First-principles data

gas-phase formation of WHF5 and GeH3F from WF6 and GeH4 via ligand exchange by ωB97X-D3(BJ) -> d(W–H) of the new bond in the first product 1.71 Å, Mayer bond order of the first product's new tungsten–hydrogen bond 0.95, Hirshfeld charge of W in the first product 0.91 e, interatomic distance R(Ge-F) of the newly created bond in the second product 1.75 Å, Ge–F Mayer bond order in the second product (new bond) 0.92, Ge Hirshfeld charge (product 2) 0.41 e
gas-phase protolysis WH(NH2)Cp2 + NH3 → W(NH2)2Cp2 + H2 by ωB97X-D3(BJ) -> r(W–H) of the reacting bond in the first reactant 1.70 Å, MBO(W–H) for the reacting bond in the first reactant 0.89, atomic charge of W in the first reactant from Hirshfeld population analysis 0.31 e, H–N bond length (reacting bond, second reactant) 1.01 Å, MBO of the reacting H–N bond in reactant 2 1.00